Simulation summary

- thallium yttrium telluride (TlYTe₄) in No. 125: r2SCAN+rVV10 ρ 6.76 g/cm^3, energy above the convex hull of competing phases 8 meV atom⁻¹, cohesive energy Ec 3.61 eV per atom
- La₂SF₄ in No. 164: hybrid DFT (HSE06) calculated band gap 5.04 eV